optPBE-vdW predicts that N substituting for O in Y4O (space group Pm-3m) (1 in 8) has a density of states within about 0.4 eV of the Fermi level of 1.209 states/eV per atom.
DFT-LDA gives a Bi_Sn center in SnGeSe3 (space group No. 162) (1 in 6) (remark: doubtful: the cells may differ in a second way, such as a distortion that only some of them made, so their differences needn't come from the stated change) a density of states within about 0.4 eV of the Fermi level of 0.302 states/eV per atom.
DFT (PBEsol) gives a neutral Al vacancy in Zr2InAl (space group P4/mmm) (32-atom cell) (remark: doubtful: the average over energy may be far from the value at the Fermi level itself, and can even change the other way) a density of states within about 0.4 eV of the Fermi level of 0.721 states/eV per atom.
HSE06 hybrid DFT gives Cu4Al3 (space group R-3) a density of states within about 0.4 eV of the Fermi level of 0.142 states/eV per atom.
MS-PBEl gives vanadium at the Mo position in MoNi5 (space group No. 216) (25% V) a density of states within about 0.4 eV of the Fermi level of 0.951 states/eV per atom.
optPBE-vdW gives Ti4ZnGeC2 (space group No. 187) a density of states within about 0.4 eV of the Fermi level of 0.541 states/eV per atom.
r2SCAN-L gives PtNiCuRu (space group No. 44) (remark: doubtful) a density of states within about 0.4 eV of the Fermi level of 1.354 states/eV per atom.
r2SCAN meta-GGA predicts that a Pd_Au center in PtAuGa2 (space group No. 164) (1 in 9) has a density of states within about 0.4 eV of the Fermi level of 0.332 states/eV per atom.
HSE06 hybrid DFT predicts that a neutral Si-on-Pd antisite (site 3 of 3) in Pd3NiSi4 (space group Pm) (32-atom cell) has a density of states within about 0.4 eV of the Fermi level of 0.235 states/eV per atom.
HSE06 hybrid DFT gives a V_Pt^× center (next to 4 Cu and 8 Pt) in Pt6CuIn (space group No. 123) (32-atom cell) (remark: doubtful: the average over energy may be far from the value at the Fermi level itself, and can even change the other way) a density of states within about 0.4 eV of the Fermi level of 0.585 states/eV per atom.
HISS gives a Sn_Ga center in Ba3Ga2Si4 (space group No. 12) (1 in 6) a density of states within about 0.4 eV of the Fermi level of 0.347 states/eV per atom.
optB88-vdW gives an Ag_Cu center in Pt2CuAl (space group No. 123) (1 in 8) a density of states within about 0.4 eV of the Fermi level of 0.215 states/eV per atom.
HSE06 hybrid DFT predicts that a neutral H interstitial in Ta2V3Sn (space group P63/mmc) (36-atom cell) has a density of states within about 0.4 eV of the Fermi level of 0.785 states/eV per atom.
DFT (PBEsol) predicts that Nb6CP2 (space group No. 12) has a density of states within about 0.4 eV of the Fermi level of 0.461 states/eV per atom.
DFT (PBEsol) gives a Zr_Y center in YCoGe (space group No. 129) (1 in 8) a density of states within about 0.4 eV of the Fermi level of 0.909 states/eV per atom.
r2SCAN meta-GGA gives a V_Si^× center in Mo2CSi (space group No. 187) (36-atom cell) a density of states within about 0.4 eV of the Fermi level of 0.527 states/eV per atom.
DFT (PBEsol) gives Fe6ZrGe4 (space group R-3m) (remark: not the ground state) a density of states within about 0.4 eV of the Fermi level of 1.064 states/eV per atom, a spin polarisation near the Fermi level of -35.01 %, a shear modulus (Hill average) of 73.21 GPa, a Young's modulus (Hill average) of 191.2 GPa, an elastic constant C11 of 307.9 GPa and an elastic constant C12 of 132.5 GPa.
HSE12s predicts that Ta3Mo13 (space group No. 38) has a density of states within about 0.4 eV of the Fermi level of 0.406 states/eV per atom.
HSE06 hybrid DFT gives a V_Ni^× center in LaNiSiN (space group No. 129) (32-atom cell) a density of states within about 0.4 eV of the Fermi level of 0.307 states/eV per atom.
MS-B86bl gives ScIn (space group P4/mmm) a density of states within about 0.4 eV of the Fermi level of 0.829 states/eV per atom.
HSE06 hybrid DFT predicts that Fe5Ni3Ir3Ga (space group No. 5) has a density of states within about 0.4 eV of the Fermi level of 0.396 states/eV per atom, a spin polarisation near the Fermi level of -27.74 % and a largest spin moment on one atom of 3.367 μB.
DFT (PBEsol) gives Ru substituting for Fe (next to 4 Fe and 8 Pd) in Fe3Pd4Ni (space group C2/m) (1 in 12) a density of states within about 0.4 eV of the Fermi level of 0.925 states/eV per atom, a spin polarisation near the Fermi level of -45.77 %, a net spin moment of the cell of 42.16 μB and a largest spin moment on one atom of 3.203 μB.
HSE06 hybrid DFT gives Zn substituting for V in VCo3 (space group Pm-3m) (1 in 8) a density of states within about 0.4 eV of the Fermi level of 0.276 states/eV per atom.
optPBE-vdW predicts that P substituting for C in CV2 (space group P-3m1) (1 in 9) has a density of states within about 0.4 eV of the Fermi level of 0.672 states/eV per atom.